Calculated properties

Q: What does DFT-PBEsol give for HfLiAu$_3$Hg (Cm)?
A: The mean distance from Au to its 10 nearest neighbours is 2.895 Å and the mean distance from Li to its 10 nearest neighbours is 2.848 Å.